First-principles data

r2SCAN+rVV10 gives K2CeCdS4 (space group No. 10) an electron effective mass m_e* along the b direction of 12 m_e.
r2SCAN+rVV10 predicts that Rb3Bi2Br3Cl6 (space group No. 150) has an electron effective mass in the ab plane of 0.94 m_e and an electron m* (∥ c) of 0.64 m_e.
r2SCAN gives Rb3TlOs2O8 (space group P-3m1) an electron effective mass in the ab plane of 6.7 m_e and an electron m* (∥ c) of 5.8 m_e.
r2SCAN+rVV10 predicts that RbAgHfSeS2 (space group P21/m) has an electron effective mass m_e* along the b direction of 0.31 m_e, a CB effective mass m_e* at 10° from the a* direction of 1.2 m_e and an electron m* at 10° relative to the c axis of 3.8 m_e.
r2SCAN+rVV10 predicts that K2Nb3Br9 (space group No. 12) has a CB effective mass m_e* at 8° from the a* direction of 4.6 m_e, an electron m* at 8° relative to the c axis of 6.3 m_e and an electron effective mass m_e* along the b direction of 8.7 m_e.
r2SCAN predicts that RaEu2PdO5 (space group No. 127) has an electron effective mass in the ab plane of 11 m_e and an electron m* (∥ c) of 17 m_e.
r2SCAN+U+rVV10 predicts that Mn(H2PO4)2·2H2O (space group No. 14) has a CB effective mass m_e* at 10° from the a* direction of 0.52 m_e and an effective electron mass m*_e (⊥ to that direction) of 0.50 m_e.
r2SCAN gives Rb3TlAc2O6 (space group C2/m) an effective mass m_n* for electrons 8° away from the a axis of 0.48 m_e, an electron effective mass m_e* along the b direction of 0.51 m_e and an electron effective mass along a direction 8° from the reciprocal axis c* of 0.59 m_e.